Calculated properties

With HISS, we obtain for WVC₂ (Pmm2) a transverse speed of sound in a polycrystal of 4.454 km/s and an elastic Debye temperature of 693.9 K.
With vdW-DF-cx, we obtain for Ag₂InBS₄ (I-4) (cell parameters taken from Ag₂GaBS₄) a calculated smallest direct gap of 1.689 eV.
With r²SCAN+rVV10, we obtain for HfCoGe₂ (P4/nmm) (+1.5% (110) biaxial strain) a volume of 15.8 Å³ per atom.
Calculations on Hf₄SnPbAs₆ (I-42m) with optB88-vdW yield a density of states within about 0.4 eV of the Fermi level of 0.397 states/eV per atom.
Calculations on Bi₃SbO₄F₄ (Cm) with HSE06+D3(BJ) yield a bulk modulus of 49 GPa.
With PBEsol, we obtain for ErMnIr₄ (F-43m) (remark: not the ground state) a volume of 16.5 Å³ per atom.
With PBEsol, we obtain for In7PAs6 (R3m) (-2% uniaxial strain along [11-20]) a lowest optical phonon at the zone centre (negative if imaginary) of 24.07 cm⁻¹.
Calculations on Pd₄GeSi (P4/mmm) with HSE06 (remark: doubtful) yield a density of states within about 0.2 eV of the Fermi level of 0.236 states/eV per atom.
With r2SCAN, we obtain for dititanium carbide (Ti₂C) (P4₂/mnm) an electron-phonon coupling constant λ of 0.382 and an electrons' mean free path at 300 K of 4.585 nm.
With r2SCAN, we obtain for Ga₂C (P6₃/mmc) (cell parameters taken from Al₂C) a mean distance to the nearest neighbour of 2.100 Å and a mean distance from the Ga site to its 3 nearest neighbours of 2.100 Å.
Calculations on Ti₄IrRh₃Sb₄ (P-43m) with evGW@r²SCAN yield a calculated band gap of 1.39 eV.
Calculations on Y₅B (R-3m) with HSEsol (remark: doubtful: the average over energy may be far from the value at the Fermi level itself, and can even change the other way) yield a density of states within about 0.2 eV of the Fermi level of 1.018 states/eV per atom.